DFT results

Within DD-PBE0 on HSE06 geometries, the Al<sub>Zr</sub>–v<sub>O</sub> pair in monoclinic O<sub>2</sub>Zr (charge +2, spin 1/2, on the O site with 3 Zr at a mean 2.09 Å, about C1 symmetry, nucleus: Zr with 7 O at 2.04 to 2.28 Å, 4.73 Å from the atom with the most spin) (remark: the isotropic part lacks core polarization) is found to have an axial hyperfine parameter b of ⁹¹Zr (defined by A∥ = a + 2b) of -1.20 MHz.